DFT results

| crystal | space group | theory | lowest optical phonon at the zone centre (negative if imaginary) [cm⁻¹] |
|---|---|---|---|
| LaPtAl3 | I4mm | r²SCAN | 80.29 |